DFT results

Q: What does r2SCAN+D3(BJ) give for the YVGe(100) surface [P4/nmm, No. 129] (t_film = 9.6 Å) (remark: doubtful)?
A: The magnetic moment is 0.17 μB/atom.

Task: estimate the HISS result for a thin (100)-oriented layer of Co₂Ge (dicobalt germanide) (approximately 7 Å thick, with Pt on the outermost Co sites).
Answer: electronic DOS in a window of about ±0.2 eV centered on the Fermi energy 0.204 states/eV per atom, near-EF spin polarization 44.90 % and largest local magnetic moment (spin contribution) 1.967 μ_B